Simulation summary

[r²SCAN+D4] trichloroisocyanuric acid (space group Cmcm, #63): formation energy = -0.30 eV per atom
[r²SCAN+U] K3CeF6 (space group P2_1/c, #14): formation energy = -3.54 eV per atom
[PBE] antimony trioxide (space group P6_3, #173): formation energy = -1.26 eV per atom; vs expt.: Sb4O6 (solid I): formation enthalpy -1417.1 kJ/mol, or -1.4687 eV/atom (298 K)
[r2SCAN] BaIr2Si2 (space group I4/mmm): formation energy = -0.90 eV per atom
[r2SCAN] Ir2HfSi (space group Fm-3m), no spin: formation energy = -0.55 eV per atom
[HSE06] LiBi2SbO6 (space group C2/c, #15): formation energy = -1.39 eV per atom
[r²SCAN+U] Ni2FeOF5 (space group Pca2_1, #29): formation energy = -2.24 eV per atom
[r2SCAN] Zr3ON3Br (space group Cmcm, #63): formation energy = -2.19 eV per atom
[r²SCAN+U] Li2FeTeO6 (space group P1, #1): formation energy = -1.61 eV per atom
[r2SCAN] Mn4FeSb5 (space group C2/c): formation energy = -0.15 eV per atom
[r2SCAN] Ba2ScReO6 (space group Fm-3m, #225): formation energy = -2.95 eV per atom
[PBE] TiNiCu (space group I4mm, #107): formation energy = -0.32 eV per atom